We ran PBEsol+DMFT on FeCr2S4 (C2/m) (under an applied pressure of 3 GPa) and found that its largest paramagnetic-state d-shell local moment at long times is 0.695 μB, its maximum short-time (τ = 0) d-shell moment is 2.084 μB and its ratio of the quasiparticle effective mass to the band mass is 1.724.

We ran PET-OMAD-S (machine-learned potential) on La2CuZnSi2 (P-6m2) and found that its heat of formation is -0.61 eV/atom.

We ran DFT-PBEsol on ScNiAl2 (Cmcm) (remark: without LO-TO splitting) and found that its highest optical phonon frequency at Γ is 375 1/cm.

When Ag2MgHgF6 (R-3) is calculated with DFT-r2SCAN, the calculated Eg^dir is 1.538 eV.